DFT-PBEsol gives orthorhombic Au<sub>3</sub>CuSn<sub>2</sub> in Immm (remark: doubtful: it relaxed to a cell whose proportions differ from the given one's by over 8%) a mean atomic volume of 18.8 Å^3/atom.
DFT-PBE gives trigonal Ga<sub>2</sub>O<sub>3</sub> (gallium(III) oxide) in P-3m1 (remark: doubtful: it relaxed to a cell whose proportions differ from the given one's by over 8%) a harmonic mean of the directional hole effective masses of 2.153 m_e.